Calculations on BiSbSeTe2 (P21/m, monoclinic) (-2.4% strain applied along the [100] axis) with PBE+D3(BJ) yield a V/N of 30.5 Å³/atom.